Calculated properties

## monoclinic Ta3Nb3PN5 in C2
GGA-PBEsol results
density: 11.10 g/cm³
mean distance to the nearest neighbour: 2.204 Å
lattice constant a: 4.190 Å
lattice constant b: 10.47 Å
lattice constant c: 6.588 Å
β of the conventional cell: 107.2 °

## tetragonal MgPbO2 in P4mm
rev-vdW-DF2 results
density: 6.251 g/cm³
mean distance to the nearest neighbour: 2.104 Å
mean distance from Pb to its 4 nearest neighbours: 2.344 Å
mean distance from Mg to its 4 nearest neighbours: 2.024 Å

## monoclinic Ge3SiC in Cm
LDA results
density: 5.051 g/cm³
mean distance to the nearest neighbour: 2.055 Å
lattice constant a: 18.82 Å
lattice constant b: 3.617 Å
lattice constant c: 5.172 Å
β of the conventional cell: 105.5 °

## monoclinic ordered In0.5Ga0.5P0.25Sb0.375As0.375 in C2
GGA-PBE results
density: 5.133 g/cm³
mean distance to the nearest neighbour: 2.570 Å
lattice constant a: 8.563 Å
lattice constant b: 24.41 Å
lattice constant c: 6.068 Å
β of the conventional cell: 134.8 °

## monoclinic Sn2PbGeSi4O16 in Cm
r²SCAN results
density: 6.286 g/cm³
mean distance to the nearest neighbour: 1.833 Å
lattice constant a: 8.772 Å
lattice constant b: 5.882 Å
lattice constant c: 10.05 Å
β of the conventional cell: 115.6 °

## triclinic In2Ga3AsN4 in P1
GGA-PBEsol results
density: 6.420 g/cm³
mean distance to the nearest neighbour: 2.049 Å
lattice constant a: 4.966 Å
lattice constant b: 5.934 Å
lattice constant c: 5.982 Å
mean distance from As to its 4 nearest neighbours: 2.408 Å

## tetragonal NaBiSe2 in I41/amd
LDA results
density: 6.458 g/cm³
mean distance to the nearest neighbour: 2.898 Å
lattice constant a: 5.807 Å
lattice constant c: 11.89 Å
mean distance from Se to its 6 nearest neighbours: 2.927 Å
experiment: NaBiSe2 (NaCl type, disordered cations, Fm-3m): density = 6.4 g/cm³ (powder, pycnometer)

## Cu3TaSe3S in R3m
r²SCAN results
density: 5.971 g/cm³
mean distance to the nearest neighbour: 2.364 Å
lattice constant a: 7.894 Å
lattice constant c: 9.901 Å
mean distance from S to its 4 nearest neighbours: 2.320 Å
mean distance from Se to its 4 nearest neighbours: 2.458 Å

## rhombohedral NaLiTaVO6 in R3
LDA results
density: 5.803 g/cm³
mean distance to the nearest neighbour: 1.879 Å
lattice constant a: 5.153 Å
lattice constant c: 13.36 Å
mean distance from Li to its 3 nearest neighbours: 2.077 Å
mean distance from Na to its 3 nearest neighbours: 2.237 Å

## orthorhombic Cs3V2CrF12 in Amm2
GGA-PBEsol results
density: 4.188 g/cm³
mean distance to the nearest neighbour: 2.097 Å
lattice constant a: 3.897 Å
lattice constant b: 16.60 Å
lattice constant c: 9.569 Å
mean distance from V to its 6 nearest neighbours: 1.923 Å

## monoclinic ordered Hf0.5Zr0.5SiO4 in P2
GGA-PBEsol results
density: 5.652 g/cm³
mean distance to the nearest neighbour: 1.819 Å
lattice constant a: 5.280 Å
lattice constant b: 5.344 Å
lattice constant c: 5.328 Å
β of the conventional cell: 117.5 °

## orthorhombic Ge2Sc3BiSe4Te4 in Pmm2
GGA-PBE results
density: 5.507 g/cm³
mean distance to the nearest neighbour: 2.771 Å
lattice constant a: 5.723 Å
lattice constant b: 5.856 Å
lattice constant c: 11.84 Å
mean distance from Sc to its 6 nearest neighbours: 2.874 Å

## monoclinic TiNb2Al8 in C2/m
GGA-PBE results
density: 4.189 g/cm³
mean distance to the nearest neighbour: 2.728 Å
lattice constant a: 9.513 Å
lattice constant b: 3.846 Å
lattice constant c: 10.01 Å
β of the conventional cell: 103.3 °

## monoclinic Nb4C3N2 in C2/m
GGA-PBE results
density: 6.340 g/cm³
mean distance to the nearest neighbour: 2.075 Å
lattice constant a: 10.41 Å
lattice constant b: 4.118 Å
lattice constant c: 7.146 Å
β of the conventional cell: 131.8 °

## monoclinic PdAu2AgCu2Sn2 in Pm
GGA-PBE results
density: 11.50 g/cm³
mean distance to the nearest neighbour: 2.763 Å
lattice constant a: 5.308 Å
lattice constant b: 4.588 Å
lattice constant c: 5.777 Å
β of the conventional cell: 93.45 °

## triclinic Cs3Mg3Br5Cl4 in P-1
r²SCAN results
density: 3.716 g/cm³
mean distance to the nearest neighbour: 2.794 Å
lattice constant a: 7.413 Å
lattice constant b: 7.508 Å
lattice constant c: 10.20 Å
mean distance from Cl to its 2 nearest neighbours: 2.502 Å

## orthorhombic ordered Na0.5Li0.5CrF4 in Immm
GGA-PBEsol results
density: 3.344 g/cm³
mean distance to the nearest neighbour: 1.929 Å
lattice constant a: 6.055 Å
lattice constant b: 6.562 Å
mean distance from Li to its 6 nearest neighbours: 2.114 Å
mean distance from Na to its 6 nearest neighbours: 2.215 Å

## orthorhombic ordered HgS0.5Te0.5 in Pmn21
GGA-PBEsol results
density: 7.824 g/cm³
mean distance to the nearest neighbour: 2.605 Å
lattice constant a: 4.378 Å
lattice constant b: 7.586 Å
lattice constant c: 7.168 Å
mean distance from Te to its 4 nearest neighbours: 2.799 Å

## cubic CaLa3 in Pm-3m
GGA-PBE results
density: 4.997 g/cm³
mean distance to the nearest neighbour: 3.772 Å
lattice constant a: 5.334 Å
mean distance from Ca to its 12 nearest neighbours: 3.772 Å
mean distance from La to its 12 nearest neighbours: 3.772 Å

## orthorhombic ordered AlP0.75As0.25 in Amm2
GGA-PBEsol results
density: 2.719 g/cm³
mean distance to the nearest neighbour: 2.379 Å
lattice constant a: 3.906 Å
lattice constant b: 7.811 Å
lattice constant c: 11.04 Å
mean distance from Al to its 4 nearest neighbours: 2.392 Å

## tetragonal BiAlO3 in I4/mcm
GGA-PBE results
density: 8.560 g/cm³
mean distance to the nearest neighbour: 2.032 Å
lattice constant a: 5.353 Å
lattice constant c: 7.690 Å
mean distance from Bi to its 12 nearest neighbours: 2.698 Å
experiment: BiAlO3 (perovskite, R3c): density = 8.201 g/cm³ (from unit-cell volume)

## monoclinic ordered NaSbTe0.5Se1.5 in Pm
GGA-PBEsol results
density: 5.090 g/cm³
mean distance to the nearest neighbour: 2.903 Å
lattice constant a: 7.193 Å
lattice constant b: 4.160 Å
lattice constant c: 7.525 Å
β of the conventional cell: 108.6 °

## triclinic SbI3Cl3F5 in P1
PBE+D3(BJ) results
density: 3.622 g/cm³
mean distance to the nearest neighbour: 2.135 Å
mean distance from Cl to its nearest neighbour: 2.353 Å
mean distance from F to its nearest neighbour: 1.970 Å

## rhombohedral Ga2LuAlO6 in R3
GGA-PBEsol results
density: 7.083 g/cm³
mean distance to the nearest neighbour: 1.941 Å
lattice constant a: 5.091 Å
lattice constant c: 13.70 Å
mean distance from Al to its 6 nearest neighbours: 1.935 Å